Formula  Case  Theory  Remark  Result
CoSi(100), Co/Si-terminated: cyclo[CH(SiI₂)CHCHCHCH]* → cyclo[CH(SiI)CHCHCHCH]* + I*  -  optB88-vdW//rev-vdW-DF2  the same calculation in rev-vdW-DF2 missed its lab check; a bond is so stretched that an adsorbate may be little more than its pieces  ETS − EIS, with the adsorbed reactant as initial state 0.35 eV
C₂H₅_ads → CH₃_ads + CH₂_ads step on the Ru/Si-terminated surface of CsCl-type RuSi(110)  -  RPBE//rev-vdW-DF2  -  ETS − EIS, with the adsorbed reactant as initial state 2.06 eV
the reaction HCO* → CO* + H* on Rh(211)  -  r2SCAN+rVV10//rev-vdW-DF2  the same calculation in rev-vdW-DF2 missed its lab check; the slab's lower magnetic state isn't used  ETS − EIS, with the adsorbed reactant as initial state 0.09 eV
elementary step SiH₃N(C(CH₃)(NCH(CH₃)₂))(CH(CH₃)₂)* → SiH₃* + iPr-AMD* over Co(0001)  iPr-amd: N,N'-diisopropylacetamidinate  RPBE//rev-vdW-DF2  the path may rise further; it probably has a faster way to split; only an estimate, as no saddle converged; further bonds break past the saddle; the reactant is unbound in this method, so this means little  ETS − EIS, with the adsorbed reactant as initial state 0.92 eV
the reaction Ti(N(CH3)2)(NH)* → Ti(N(CH3)2)* + NH* on N/Ti-terminated TiN(100)  -  r2SCAN+rVV10//rev-vdW-DF2  the same calculation in rev-vdW-DF2 missed its lab check; the saddle has no imaginary mode on a rigid slab  ETS − EIS, with the adsorbed reactant as initial state 2.81 eV
dissociation of adsorbed SiN into adsorbed N and Si on Al/Ir-terminated IrAl(110)  -  rev-vdW-DF2  this method missed its lab check  ETS − EIS, with the adsorbed reactant as initial state 0.72 eV
cleavage of hydrogen from surface-bound CH₃NH, with CH₃N and H both staying adsorbed, on θ-CuAl₂(001) terminated by aluminum  -  rev-vdW-DF2  this method missed its lab check  ETS − EIS, with the adsorbed reactant as initial state 1.15 eV
reaction PhEt* → cyclo[C(CHCH3)CHCHCHCHCH]* + H* on Ru(0001)  PhEt: ethylbenzene  RPBE//rev-vdW-DF2  -  ETS − EIS, with the adsorbed reactant as initial state 0.40 eV; transition-state level on the energy profile, with the gas-phase reactant as zero -0.12 eV
dissociation step *COH → *OH + *C on the Si-terminated (110) facet of Mo₅Si₃  -  RPBE//rev-vdW-DF2  -  ETS − EIS, with the adsorbed reactant as initial state 1.40 eV
decomposition of adsorbed cyclo[CH(SiH₃)CHCHCHCH] to adsorbed cyclo[CH(SiH₂)CHCHCHCH] and adsorbed H on Si-terminated tetragonal MoSi₂(112)  -  optB88-vdW//rev-vdW-DF2  the same calculation in rev-vdW-DF2 missed its lab check  ETS − EIS, with the adsorbed reactant as initial state 1.16 eV; transition-state level on the energy profile, with the gas-phase reactant as zero -0.58 eV
MoO₂(NH₃)* → MoO(NH₂)(OH)* on the Mo/N-terminated β-Mo₂N(001) surface  -  r2SCAN+rVV10//rev-vdW-DF2  the same calculation in rev-vdW-DF2 missed its lab check  ETS − EIS, with the adsorbed reactant as initial state 1.20 eV
loss of one H atom from adsorbed SiHF₂ to the Ni/Si-terminated NiSi(111) surface, leaving SiF₂* and H*  -  rev-vdW-DF2  this method missed its lab check  ETS − EIS, with the adsorbed reactant as initial state 0.30 eV
dissociation of adsorbed Ta(HCl)(NH) to adsorbed Ta(NH) and HCl on N-terminated ε-TaN(101̄1)  -  r2SCAN+rVV10//rev-vdW-DF2  the same calculation in rev-vdW-DF2 missed its lab check; a lower path, on which other bonds change too, may exist; a reactant or product has no intact minimum; further bonds break past the saddle  ETS − EIS, with the adsorbed reactant as initial state 0.63 eV
decomposition of SiHF* into SiF* and H* over Si/Ti-terminated TiSi₂(131) in the C54 phase (lattice constants ordered a < b < c)  -  r2SCAN+rVV10//rev-vdW-DF2  the same calculation in rev-vdW-DF2 missed its lab check  ETS − EIS, with the adsorbed reactant as initial state 0.46 eV
AlBrI* → AlBr* + I* on the Al-terminated Al₃Ti(110) surface  -  optB88-vdW//rev-vdW-DF2  the same calculation in rev-vdW-DF2 missed its lab check; the top lies below the separated reactants or products  ETS − EIS, with the adsorbed reactant as initial state 0.23 eV
the reaction RhH(PF3)* → Rh(PF3)* + H* on Al/Rh-terminated RhAl(110)  -  r2SCAN+rVV10//rev-vdW-DF2  the same calculation in rev-vdW-DF2 missed its lab check  ETS − EIS, with the adsorbed reactant as initial state 0.28 eV
reaction NiO(EtCp)* → Ni(EtCp)* + O* on Ni(111)  -  rev-vdW-DF2  this method missed its lab check  ETS − EIS, with the adsorbed reactant as initial state 0.17 eV
SiBrI₂* → SiBrI* + I* on the Si-terminated Mo₃Si(110) surface  -  r2SCAN+rVV10//rev-vdW-DF2  the same calculation in rev-vdW-DF2 missed its lab check  ETS − EIS, with the adsorbed reactant as initial state 0.19 eV
Co–Cl bond scission of CoCl* to Co* + Cl* over the Si termination of CoSi₂(111)  -  rev-vdW-DF2  this method missed its lab check  ETS − EIS, with the adsorbed reactant as initial state 0.44 eV
reaction AlH(Me-amd)* → Al(Me-amd)* + H* on Al/Co-terminated CoAl(110)  Me-amd: N,N'-dimethylacetamidinate  optB88-vdW//rev-vdW-DF2  the same calculation in rev-vdW-DF2 missed its lab check  ETS − EIS, with the adsorbed reactant as initial state 0.07 eV
the reaction Nb(CH3)* → Nb(CH2)* + H* on Si-terminated NbSi2(10-12)  -  RPBE//rev-vdW-DF2  the barrier may be too low, as DFT didn't follow the whole path  ETS − EIS, with the adsorbed reactant as initial state 1.37 eV
dissociation of adsorbed BH₂Cl into adsorbed BHCl and H on Cu(111)  -  rev-vdW-DF2  this method missed its lab check  ETS − EIS, with the adsorbed reactant as initial state 0.56 eV; transition-state level on the energy profile, with the gas-phase reactant as zero -0.45 eV
elementary step AlH(CH₃)Br* → Al(CH₃)Br* + H* on the Al-terminated (110) surface of γ-TiAl  -  r2SCAN+rVV10//rev-vdW-DF2  the same calculation in rev-vdW-DF2 missed its lab check; the slab's lower magnetic state isn't used  ETS − EIS, with the adsorbed reactant as initial state 0.05 eV; transition-state level on the energy profile, with the gas-phase reactant as zero -1.99 eV
reaction AlCpCl* → AlCl* + (Cp)* on Al-terminated Al3Ta(110)  -  optB88-vdW//rev-vdW-DF2  the same calculation in rev-vdW-DF2 missed its lab check  ETS − EIS, with the adsorbed reactant as initial state 0.71 eV
loss of one H atom from adsorbed CH₃NC(CH₃)NCH₂ to the Al/Ni-terminated NiAl(110) surface, leaving CH₃NC(CH₃)NCH* and H*  -  optB88-vdW//rev-vdW-DF2  the same calculation in rev-vdW-DF2 missed its lab check  ETS − EIS, with the adsorbed reactant as initial state 0.73 eV; transition-state level on the energy profile, with the gas-phase reactant as zero -1.68 eV
elementary step SiF₃CH₃* + * → CH₃* + SiF₃* on Si-terminated NiSi₂(111)  -  RPBE//rev-vdW-DF2  the reactant is unbound in this method, so this means little  ETS − EIS, with the adsorbed reactant as initial state 2.09 eV
surface reaction Al(N(CH₃)₂)(C₂H₅)₂(ads) → Al(C₂H₅)₂(ads) + N(CH₃)₂(ads) on Al₃Sc(111), Al/Sc-terminated  -  rev-vdW-DF2  this method missed its lab check  ETS − EIS, with the adsorbed reactant as initial state 0.61 eV; transition-state level on the energy profile, with the gas-phase reactant as zero -1.26 eV
reaction Ir(C2H4)* → Ir* + C2H4* on Ir(111) precovered with 3.9 CO per nm²  A = 1.03 nm²  rev-vdW-DF2  this method missed its lab check on clean surfaces' barriers; DFT didn't follow the whole path  ETS − EIS, with the adsorbed reactant as initial state 1.38 eV; reverse barrier referenced to the products adsorbed separately 0.30 eV
the reaction SiH2I* → SiH2* + I* on Si-terminated TiSi(210) (axes b < c < a)  -  rev-vdW-DF2  this method missed its lab check; the saddle has no imaginary mode on a rigid slab  ETS − EIS, with the adsorbed reactant as initial state 0.08 eV
reaction cyclo[C(CH2CH3)CH2CH2CHCH]* → EtCpH* + H* on Ni-terminated δ-Ni2Si(100) (axes b < a < c)  EtCpH: 1-ethylcyclopentadiene  optB88-vdW//rev-vdW-DF2  the same calculation in rev-vdW-DF2 missed its lab check  ETS − EIS, with the adsorbed reactant as initial state 0.31 eV
AlI* dissociation to Al* and I* on the Mo(321) surface  -  r2SCAN+rVV10//rev-vdW-DF2  the same calculation in rev-vdW-DF2 missed its lab check  ETS − EIS, with the adsorbed reactant as initial state 0.09 eV; transition-state level on the energy profile, with the gas-phase reactant as zero -4.60 eV
surface reaction cyclo[CH₂CH₂CHCHCH](ads) → CpH(ads) + H(ads) on Hf/N-terminated HfN(100)  -  optB88-vdW//rev-vdW-DF2  the same calculation in rev-vdW-DF2 missed its lab check; the program warned about an electronic state  ETS − EIS, with the adsorbed reactant as initial state 1.12 eV